Simulation summary

Calculations on skutterudite LaRu4P12 (r2SCAN lattice parameters and atomic positions) with r2SCAN + Boltzmann transport with a constant mean free path (remark: this method missed its lab check) yield a low-field ordinary Hall constant at 295 K (positive if hole-like) of 1.97 ×10⁻¹⁰ m³/C.